DFT results

Calculations on PtCo5Al6 (Cmmm) with r2SCAN meta-GGA yield a volume of 11.9 Å³/atom.

Calculations on TiNb2Si2 (P4/mbm, #127) (-1.5% (001) biaxial strain) with r2SCAN meta-GGA yield a volume of 15.2 Å³/atom.

With HSE03, we obtain for MoCo4Al5 (P4/mmm, #123) (-1.2% (001) biaxial strain) a volume of 11.7 Å³/atom.

Calculations on SrMnSb2 (P4/nmm, #129) (+1.5% (001) biaxial strain) with PET-OMat-S (machine-learned potential) yield a volume of 28.2 Å³/atom.